First-principles data

* Al2 Ge1 O5 [Pnnm, No. 58], (121) slab, terminated by Al (out of AlO), with 2 O (out of Al2Ge2O7), Al, O, Al2Ge2O5 (out of Al2Ge2O7), O (out of AlO) and O beneath: DFT-r2SCAN surface energy 1.34 J/m2
* Eu1 Ga3 Pd1 [Cmcm, No. 63], (001) slab, terminated by half a plane of Ga, with EuPdGa beneath: DFT-r2SCAN surface energy 1.17 J/m2
* Si4 Ti3 Y2 [P2_1/c, No. 14], (001) slab, terminated by half a plane of Ti, with Y beneath: DFT-r2SCAN surface energy 1.77 J/m2
* Cu1 Ge1 Ti1 [Pnma, No. 62], (001) slab, Cu-terminated, with Ge beneath: DFT-r2SCAN surface energy 1.85 J/m2